Computed values

| crystal | space group | case | lab value | functional | remark | result |
|---|---|---|---|---|---|---|
| Ag$_{2}$Ni$_{3}$In | R$\bar{3}$m | - | - | DFT (PBEsol) | doubtful | phonon-induced electrical resistivity parallel to the basal plane at room temperature 20.27 μΩ-cm |
| PdNiGe | P4/nmm | +1% uniaxial strain along [001] | - | DFT (r2SCAN) | - | phonon-induced electrical resistivity parallel to the basal plane at room temperature 12.03 μΩ-cm; c-axis resistivity due to electron-phonon scattering at room temperature 12.53 μΩ-cm; e-ph coupling constant 0.126; electronic MFP λ$_{e}$ (T = 300 K) 25.34 nm |
| LaPd$_{2}$Ga$_{3}$ | P6/mmm | - | - | DFT (PBEsol) | - | phonon-induced electrical resistivity parallel to the basal plane at room temperature 18.74 μΩ-cm; c-axis resistivity due to electron-phonon scattering at room temperature 18.43 μΩ-cm; e-ph coupling constant 0.510; electronic MFP λ$_{e}$ (T = 300 K) 7.584 nm |
| RuPd | P-3m1 | - | - | DFT (r2SCAN) | - | phonon-induced electrical resistivity parallel to the basal plane at room temperature 10.34 μΩ-cm; c-axis resistivity due to electron-phonon scattering at room temperature 15.99 μΩ-cm; e-ph coupling constant 0.468; electronic MFP λ$_{e}$ (T = 300 K) 6.941 nm |
| Hf$_{2}$Zr$_{3}$Rh | R$\bar{3}$m | - | - | DFT (r2SCAN) | - | phonon-induced electrical resistivity parallel to the basal plane at room temperature 109.1 μΩ-cm; c-axis resistivity due to electron-phonon scattering at room temperature 60.50 μΩ-cm; e-ph coupling constant 0.800; electronic MFP λ$_{e}$ (T = 300 K) 1.750 nm |
| ordered Ga$_{0.4}$Al$_{0.6}$ | R$\bar{3}$m | - | - | DFT (r2SCAN) | - | phonon-induced electrical resistivity parallel to the basal plane at room temperature 5.261 μΩ-cm; c-axis resistivity due to electron-phonon scattering at room temperature 4.788 μΩ-cm; e-ph coupling constant 0.698; electronic MFP λ$_{e}$ (T = 300 K) 11.54 nm |
| fcc Ca | Fm-3m | +1.5% uniaxial strain along [111] | unstrained Ca (Fm-3m): resistivity 3.5 μΩ cm (293 K), resistivity 3.42 μΩ cm (298 K) | DFT (PBEsol) | - | phonon-induced electrical resistivity parallel to the basal plane at room temperature 10.29 μΩ-cm; c-axis resistivity due to electron-phonon scattering at room temperature 9.842 μΩ-cm; e-ph coupling constant 0.154; electronic MFP λ$_{e}$ (T = 300 K) 14.49 nm |
| palladium | R$\bar{3}$m | - | Pd (Fm-3m): resistivity 10.8 μΩ cm (293 K); Pd (fcc, Fm-3m): resistivity 10.8 μΩ cm (273 K) | DFT (PBEsol) | - | phonon-induced electrical resistivity parallel to the basal plane at room temperature 13.00 μΩ-cm; c-axis resistivity due to electron-phonon scattering at room temperature 21.77 μΩ-cm; e-ph coupling constant 0.424; electronic MFP λ$_{e}$ (T = 300 K) 4.665 nm |
| Ta$_{2}$MoAlN$_{2}$ | P4/nmm | - | - | DFT (r2SCAN) | - | phonon-induced electrical resistivity parallel to the basal plane at room temperature 16.70 μΩ-cm; c-axis resistivity due to electron-phonon scattering at room temperature 465.2 μΩ-cm; e-ph coupling constant 0.581; electronic MFP λ$_{e}$ (T = 300 K) 10.03 nm |
| Pd3Ag | I4/mmm | - | - | DFT (r2SCAN) | - | phonon-induced electrical resistivity parallel to the basal plane at room temperature 12.23 μΩ-cm; c-axis resistivity due to electron-phonon scattering at room temperature 23.87 μΩ-cm; e-ph coupling constant 0.438; electronic MFP λ$_{e}$ (T = 300 K) 12.70 nm |
| MoPt3 | I4/mmm | - | - | DFT (PBEsol) | - | phonon-induced electrical resistivity parallel to the basal plane at room temperature 11.59 μΩ-cm; c-axis resistivity due to electron-phonon scattering at room temperature 21.53 μΩ-cm; e-ph coupling constant 0.324; electronic MFP λ$_{e}$ (T = 300 K) 6.763 nm |
| Pd$_{2}$Ga$_{2}$Al | P$\bar{3}$m1 | - | - | DFT (r2SCAN) | - | phonon-induced electrical resistivity parallel to the basal plane at room temperature 8.456 μΩ-cm; c-axis resistivity due to electron-phonon scattering at room temperature 11.09 μΩ-cm; e-ph coupling constant 0.273; electronic MFP λ$_{e}$ (T = 300 K) 16.59 nm |